AuIrTi6 in #200, Li_Au center, 1 in every 4 substituted by DFT (PBEsol) -> DOS near EF (about ±0.4 eV) 1.244 states/eV per atom
CdLi2SiGe2 in #160, Pb_Li center (site 2 of 2), 1 in every 8 substituted by DFT (PBEsol) -> DOS near EF (about ±0.4 eV) 0.267 states/eV per atom
NiAl in #166 by DFT (PBE) -> a-axis lattice constant 4.091 Å, c-axis lattice parameter 5.012 Å, crystallographic density Dx 5.877 g/cc, average nearest-neighbor distance 2.505 Å, Al–neighbour distance averaged over the 8 closest atoms 2.505 Å [expt.: NiAl (Pm-3m): density = 5.86 g/cm³]
AlGaPAs in Fmm2, Ni substituting for Al (site 1 of 3), 25% Ni by DFT (PBEsol) -> calculated maximum bandgap in the neighbourhood of the Fermi energy 0.634 eV, calculated gap between the highest occupied and lowest unoccupied levels 0.000 eV